We ran r2SCAN+rVV10 on the band of the O-H stretch of hydrogen-bonded OH bonded to Si (one mode per cell) at the reacting site after the step B-O-H* + Hf(NMe2)4 → B-O-Hf(NMe2)3* + HNMe2 (earlier: BCl3 binds at O-H and loses Cl as HCl, then H2O replaces the grafted group's Cl with OH, releasing HCl (twice)) on α-cristobalite SiO$_2$(101) slab bearing 4.9 single silanols (≡Si-OH) per square nanometer of surface (1.6 nm² cell) (remark: such values missed their lab check in r2SCAN+rVV10; the product may have lower forms; rough for a hydrogen-bonded group) and found that its anharmonic wavenumber (Morse estimate) is 3112 cm-1.